DFT results

With GGA-PBEsol, we obtain for Sn2Hg2ZnSe5 (I-4m2, #119) a ΔH_f of -0.21 eV atom⁻¹.
When CdSiAs2 (I-42d) is measured, the formation enthalpy is -74.5 kJ/mol. With GGA-PBEsol, we obtain for chalcopyrite CdSiAs2 (I-42d) a ΔH_f of -0.10 eV atom⁻¹.
Calculations on C8Br8O2Te2 (P-1) with TM (remark: doubtful: it includes the strain energy of another functional's geometry) yield a ΔH_f of 0.09 eV atom⁻¹.
Calculations on MgSiB4 (Cmmm) with HSE (remark: doubtful: it includes the strain energy of another functional's geometry) yield a ΔH_f of 0.19 eV atom⁻¹.
Calculations on MgHg2ZnSe4 (R3m, #160) with WC yield a ΔH_f of -0.58 eV atom⁻¹.
With PET-OMat-S (machine-learned potential), we obtain for Mn6Al5Ge (Cmmm, #65) a ΔH_f of -0.22 eV atom⁻¹.
Calculations on Ba3Tl2O6 (I4/mmm) with SevenNet-0 (machine-learned potential) yield a ΔH_f of -1.80 eV atom⁻¹.
Calculations on ZrSe2 (P4/nmm) with HSE (remark: doubtful: it includes the strain energy of another functional's geometry) yield a ΔH_f of -1.23 eV atom⁻¹.
Calculations on Cu8Al (C2/m, #12) with DFT-LDA (remark: doubtful: it includes the strain energy of another functional's geometry) yield a ΔH_f of -0.08 eV atom⁻¹.
With GGA-PBEsol, we obtain for V6MnCo (Pm-3) a ΔH_f of -0.19 eV atom⁻¹.
With DFT-LDA, we obtain for SrMg2Te3 (P-3m1) (remark: doubtful: it includes the strain energy of another functional's geometry) a ΔH_f of -1.11 eV atom⁻¹.
Calculations on YMn2C2 (I4/mmm, #139) (spins ferromagnetic) with RPA@PBEsol (remark: doubtful: it includes the strain energy of another functional's geometry) yield a ΔH_f of -0.21 eV atom⁻¹.
With WC, we obtain for TlVF8 (Amm2, #38) a ΔH_f of -2.39 eV atom⁻¹.
Calculations on Fe4TiSi3 (P4/mmm, #123) with GGA-PBEsol yield a ΔH_f of -0.74 eV atom⁻¹.
With HSE, we obtain for CrRu3 (Pmm2) (remark: doubtful: it includes the strain energy of another functional's geometry) a ΔH_f of 0.35 eV atom⁻¹.
With HSE06+D3(BJ), we obtain for Hf2TaS2Se4 (Cm, #8) (remark: doubtful: it includes the strain energy of another functional's geometry) a ΔH_f of -1.38 eV atom⁻¹.
With vdW-DF-C09, we obtain for BaAg2SiS3Se (Cmm2, #35) (remark: doubtful: it includes the strain energy of another functional's geometry) a ΔH_f of -1.00 eV atom⁻¹.
With TPSS, we obtain for Mn5Pt (Pmmm, #47) (remark: doubtful: it includes the strain energy of another functional's geometry) a ΔH_f of 0.04 eV atom⁻¹.
When AgCN (R3m) is measured, the formation enthalpy is 146 kJ/mol (298 K). With RPA@r2SCAN, we obtain for AgCN (P6mm) a ΔH_f of 0.49 eV atom⁻¹.
With GGA-PBEsol, we obtain for Rb4KNaAs2 (P-6m2, #187) a ΔH_f of -0.30 eV atom⁻¹.
With MACE-MPA-0 (machine-learned potential), we obtain for Sr2GeO2S2 (C2/m, #12) a ΔH_f of -1.90 eV atom⁻¹.
Calculations on Al2NP (R3m, #160) with PBEsol+D3 yield a ΔH_f of -0.78 eV atom⁻¹.
With DFT-LDA, we obtain for Ru3Pt2Ag (Cm, #8) (remark: doubtful: it includes the strain energy of another functional's geometry) a ΔH_f of 0.18 eV atom⁻¹.
Calculations on Ti2Au2AlGa (P-4m2, #115) with r²SCAN yield a ΔH_f of -0.50 eV atom⁻¹.